First-principles data

Calculations on the reaction O-Co(C5H5)* + NH3 → O-Co(NH2)* + CpH (co-reactant's ligand exchange; following O-H* + CoCp2 → O-Co(C5H5)* + CpH; the grafted Co is bonded to one O and one OH of the surface) on SiO2(101) surface (α-cristobalite) bearing 4.9 OH/nm² as single silanols (in-plane supercell area 1.63 nm²) with transition-state theory on RPBE//r2SCAN+rVV10 (remark: r2SCAN+rVV10 missed its lab check on barriers; a spin crossing wasn't calculated; the reference surface isn't in its lowest form) yield a log k (base 10, s⁻¹) referenced to the adsorbed state, T = 100 °C of -12.0, a log k (base 10, s⁻¹) referenced to the adsorbed state, T = 200 °C of -7.1, a log k (base 10, s⁻¹) referenced to the adsorbed state, T = 300 °C of -3.9 and a log k (base 10, s⁻¹) referenced to the adsorbed state, T = 400 °C of -1.6.